DFT results

When a (11-20) slab of IrO3 (#167) (terminated by 3 O over 2 Ir) is calculated with r2SCAN, the workfunction is 6.79 eV.
We ran r2SCAN with HSE06 band edges on Sn on Bi's site in Ca2BiGaO6 (P21/c) (remark: further charges may be stable) and found that its (1+/0) thermodynamic transition level above the valence band edge is 0.93 eV, its donor ionization energy (1+/0) is 1.82 eV, its acceptor ionization energy (0/1-) is 0.96 eV and its (0/1-) thermodynamic transition level below the conduction band edge is 1.78 eV.
When the (110) surface of Al5O6(BO3) (Cmc21) (ending in B over O) is calculated with r2SCAN, the shift of the outer B atoms toward the vacuum, relative to the slab midplane is -0.29 angstrom.
When Hf on Si's site next to interstitial K in α-quartz SiO2 (P3221) is calculated with PBE0, the binding energy Eb (positive = bound) for (Hf_Si–K_i) (q = +1) formed from Hf_Si (q = 0) + K_i (q = +1) is 0.27 eV.
We ran r2SCAN+U on a randomly substituted solid solution of SrMo0.75Fe0.25O3 (#123) and found that its average nearest-neighbor distance d(Mo–O) is 2.00 angstrom and its average nearest-neighbor distance d(Fe–O) is 2.03 angstrom.
When a nearest-neighbor La_Hf–W_Hf pair in HfZrO4 (#7) (an ordered alloy) is calculated with HSE06, the total magnetisation (charge state +2) is 1 Bohr magnetons, the total magnetisation (charge state +1) is 0 Bohr magnetons, the total magnetisation (charge state 0) is 1 Bohr magnetons, the total magnetisation (charge state -1) is 2 Bohr magnetons and the total magnetisation (charge state -2) is 3 Bohr magnetons.
When a (010) slab of Ti2B3 (#63) (terminated by Ti over B) is calculated with r2SCAN, the surface formation energy is 2.47 J/m².
When an Al_Zn center in Y2ZnSe4 spinel (in the growth that favours it most) is calculated with r2SCAN+rVV10 with HSE06 band edges (remark: Its formation energy is below zero at every Fermi level, so either the crystal takes up this defect in bulk, or a competing phase that would limit it isn't listed), the formation energy (EF = Eg/2) is -0.92 eV.
When a v_Ca center in Ca3Al2N4 (#15) (site 4e at 0 0.1 0.25, in the growth that favours it most) is calculated with r2SCAN with HSE06 band edges, the charge-state +2 formation energy (EF at the VB maximum) is 3.67 eV, the charge-state -1 formation energy (EF at the VB maximum) is 4.36 eV and the charge-state -2 formation energy (EF at the VB maximum) is 5.14 eV.
When Al on Ge's site in TiGeO4 (Cmmm) is calculated with r2SCAN with HSE06 band edges (remark: further charges may be stable), the zero-phonon line energy E_ZPL for capture of an electron by the defect with charge 0 is 2.59 eV, the Franck-Condon shift dFC for capture of an electron by a center of charge 0 is 1.04 eV, the mean phonon energy Eph for capture of an electron by the 0 charge state is 61 meV, the HR factor S, lower limit (e⁻ capture, charge state 0) is 16.9, the classical barrier for nonradiative electron capture in the 0 charge state is 0.58 eV and the emission peak energy for radiative electron capture in charge state 0 is 1.55 eV.
When a (10-11) slab of 14H-SiC (terminated by Si (out of Si2C2) over SiC (out of Si3C3), C (out of SiC), Si (out of SiC), Si2C2 (out of Si3C3) and Si2C2, from the bulk band edges) is calculated with HSE06, the ionisation energy is 6.14 eV. As measured, SiC (phase not stated) has an ionisation energy of 6.5 eV (approximate value).
When a (10-11) slab of Ho5Sb3 (#193) (terminated by a half layer of Ho over Sb) is calculated with r2SCAN+rVV10, the shift of the outer Ho atoms toward the vacuum, relative to the slab midplane is -0.33 angstrom.
We ran HSE06 on a (100) slab of BaSrTa2O7 (#71) (terminated by BaSrTa2O7 over BaSrTa2O7, from the bulk band edges) and found that its EA is 2.49 eV.
When a (100) slab of Eu2PdH4 (#62) (terminated by a half layer of Eu2H2 over Eu, 3 H, Pd, Pd, 3 H, Eu and Eu2H2, from the bulk band edges) is calculated with HSE06 (remark: The ionisation energy lies outside the usual range, so it may be wrong), the EA is 0.82 eV.
When a H_i center in NbFeSb half-Heusler (in the growth that favours it most) is calculated with r2SCAN with HSE06 band edges, the charge-state +1 formation energy (EF at the VB maximum) is 0.61 eV, the charge-state 0 formation energy (EF at the VB maximum) is 1.87 eV and the charge-state -1 formation energy (EF at the VB maximum) is 3.36 eV.
When a Nb_Mo center in 2H-MoSe2 (in the growth that favours it most) is calculated with r2SCAN+rVV10 with HSE06 band edges (remark: The perfect crystal gains by a distortion that a defect or a carrier set off in another calculation, so it is probably unstable at 0 K, and these numbers are for the undistorted form), the charge-state 0 formation energy (EF at the VB maximum) is 0.42 eV and the charge-state -1 formation energy (EF at the VB maximum) is 0.51 eV.